We ran DFT-PBE on the (111) L12 Fe3Ge surface (6.3 Å thick film) and found that its surface energy σ is 1.54 J m-2. When the (11-20) InGaNAs surface in R3m, no. 160 (7.4 Å thick film) is calculated with PET-OMat-S (machine-learned potential) (remark: doubtful: the cell's symmetry or starting geometry may have kept it from a lower structure), the surface energy σ is -0.04 J m-2. We ran PET-OMat-S (machine-learned potential) on the (100) TiTaGe2Si2 surface in C2, no. 5 (6.4 Å thick film) and found that its surface energy σ is 1.67 J m-2. We ran DFT-PBE on the (11-20) InGaSb2 surface in P3m1, no. 156 (4.5 Å thick film) (remark: doubtful: it includes the strain energy of another functional's geometry) and found that its surface energy σ is 0.27 J m-2. We ran DFT-PBEsol on the (100) Co2NiSi6 surface in Immm, no. 71 (3.8 Å thick film) (remark: doubtful: it includes the strain energy of another functional's geometry) and found that its surface energy σ is 1.91 J m-2. We ran DFT (LDA) on the (11-20) surface of CdZnSe2 in R3m (12.6 Å film) (remark: doubtful: it includes the strain energy of another functional's geometry) and found that its surface energy σ is 0.41 J m-2. When the (110) thortveitite-type indium disilicate surface (15.7 Å thick film) is calculated with SevenNet-l3i5 (machine-learned potential), the surface energy σ is 0.79 J m-2. We ran MACE-MPA-0 (machine-learned potential) on the (001) surface of galena (PbS) in Fm-3m (5.9 Å film) and found that its surface energy σ is 0.10 J m-2.